Simulation summary

compound & space group & system & method & remark & result \\
\hline
an O vacancy near the interface of SiO2 on Si3N4 & - & 2.6 Å into the amorphous SiO2 from interface 2, at a site bonded to 2 Si, Fermi level at the VBM of amorphous Si3N4, against O2 molecules & HISS & one site in one model; not converged with the cell's size; not checked against measurements & E^f (q = +2) 2.79 eV \\
In-Ga-Zn oxide (amorphous, 2:1:2 metal atomic ratio) & - & random atom, non-defective & r2SCAN ΔSCF & not checked against measurements; a learned potential made the glass & In 3d core-level binding energy shift relative to the In average in the defect-free film (maximum over 8 sites) 0.21 eV; In 3d binding energy shift scatter (1σ, 8 sites) 0.22 eV; O 1s XPS binding-energy shift from the element's mean in the defect-free film (32-site average) -0.09 eV; shift in O 1s core-electron binding energy (ΔCEBE) from the O average of the film without defects, minimum of 32 sites -0.70 eV; O 1s core-level binding energy shift relative to the O average in the defect-free film (maximum over 32 sites) 0.52 eV; O 1s binding energy shift scatter (1σ, 32 sites) 0.32 eV \\
Ru(0001) (clean surface) & - & Zr atom (bonded to 4 N, and to Ru of the surface) of intact adsorbed Zr(NMe2)4, θ = 0.99 nm⁻² & RPBE ΔSCF on r2SCAN+rVV10 geometries & its lab check passed, but had no case like this; its calibration, in a metal, may not carry over; less sure for a transition metal in a compound & EB(Zr 3d5/2) (EF = 0, calibrated to one experimental line) 179.78 eV \\
single N₂ molecule in an interstitial position in amorphous 1:5 Ga-Zn oxide & - & mean of sites neighboring voids, εF at the CBM, chemical potential set by N₂ gas & DD-PBE0 & a learned potential made the glass; not checked against measurements; without dispersion & defect formation energy E^f[X^q] for q = 0 1.09 eV \\
reaction [Sc(H₂O)₇]³⁺ + H₂PO₄⁻ ⇌ [Sc(H₂PO₄)(H₂O)₅]²⁺ + 2 H₂O in aqueous solution & - & ligand, in any protonation state: phosphate & r2SCAN-D4/SMD//B3LYP-D4 with 12 explicit outer waters & the same calculation in ωB97M-V/SMD missed its lab check; the method's mean absolute error on like measurements is 1.9 log units & log₁₀ K_bind (25 °C) 3.7 \\
H_i in a-In-Zn-O (In:Zn = 2:1) & - & simulation cell of 168 atoms, sample ID 7, Fermi level at the conduction band bottom, energies vs. ½H₂ & DD-PBE0 & a learned potential made the glass; the activation energy is too high, to judge by measurements & combined formation (lowest) and long-range migration energy, E_f + Eb, in the +1 charge state 0.21 eV \\
gaseous Cu(OAc) in the saturated vapor over solid Cu(OAc) & - & polymeric chains, space group P21/m, 4 formula units in the primitive cell & rev-vdW-DF2 & this method missed its lab check on differences between like compounds; melting and decomposition are ignored; this method overstates metal-organics' vapor pressures, on average over tenfold; a free molecule has an imaginary mode; this functional's sublimation energies depend on the pseudopotentials & mole fraction x at the 1 Torr vapor-pressure temperature 1.8e-15 \\
Pca2_1 HfO₂ (001) slab in vacuum (8 cation layers) & - & polar axis along c, 2 × (O → 2 F) per face per 26 Å² cell, face polarity as cut & one-shot HSE06 on r2SCAN+rVV10 orbitals and geometries & not checked against measurements; the film left that phase as it relaxed, and what it became depends on the search; rough, as the bare film leaves this phase & formation energy of the F-substituted slab from the clean slab and HF with loss of H₂O, per O replaced by 2 F (negative if favourable) -2.352 eV \\
N in place of one Rh atom 4.3 Å below the Rh(111) surface & - & N relaxes off the site & BEEF-vdW on rescaled rev-vdW-DF2 geometries & the same calculation in rev-vdW-DF2 missed its lab check on pure metals & reaction energy of N-for-Rh substitution by NH₃ gas, with 3/2 H₂(g) and solid Rh as by-products 3.74 eV \\
gas-phase reaction BH2(OSiMe3) → BH + SiMe3(OH) & - & - & CCSD(T)//PBE0-D3(BJ) & not checked against measurements & ΔH_298K for the reaction 473.6 kJ mol⁻¹ \\
rutile polymorph of TiO₂ & - & (111) film strained 50% of the way to the lattice of SnO2, space group Cc & LDA & not checked against measurements & total-energy difference (strained minus stress-free cell) 49.4 meV per formula unit; average in-plane stress (tensile positive) 8.9 GPa; basal-parameter misfit strain imposed on the film plane (+ tensile, − compressive) 1.90 %; in-plane strain imposed via lattice parameter c (positive = tensile) 4.67 % \\
diffusion of the interstitial O in bulk CsCl-type RuAl & - & - & RPBE & not checked against measurements & migration activation energy 1.26 eV \\
zinc-blende gallium(III) phosphide & No. 216 & Si_Ga defect, defect charge of +1 & HSE06 & - & diagonal element of the isotropic on-site force-constant matrix of Si 14.7 eV/Å² \\
boron-doped SiGe (F-43m) with a dopant concentration of 7.3×10²⁰ atoms/cm³ (3.12% of the silicon replaced) & - & long-range-ordered alloy, regularly spaced neutral dopants, constrained to the pristine r2SCAN cell, no SO coupling & r2SCAN & not checked against measurements & carrier group velocity at the Fermi surface divided by that of the pristine host band, corrected for the array's zone folding 1; retained spectral weight (unfolded band, Fermi surface) 99 %; B-derived fraction of the band at the Fermi level EF 1.7 %; projected weight of the undoped band on the atom to be replaced, at the Fermi surface 1.3 % \\
a 6-atom Sb cluster on α-cristobalite SiO2(101) with 4.9 single silanols per nm² & - & lowest flat-lying form & r2SCAN+rVV10 & the flat form isn't level & d_min(Sb-Sb) in the cluster 2.67 Å; closest contact with a surface H atom 2.95 Å; net Bader charge of the cluster 0.15 e; μ_spin(cluster), Hirshfeld 0.0 μ_B; binding energy of the cluster to the surface, relative to the free cluster in the same frozen geometry (positive if bound) 0.82 eV \\
MoSi2 & I4/mmm & Al migration by the vacancy mechanism, on Si's site, paired with a vacancy of Si & r2SCAN & this method missed its lab check; may not be converged with the cell's size & diffusion activation energy at constant vacancy concentration 0.77 eV \\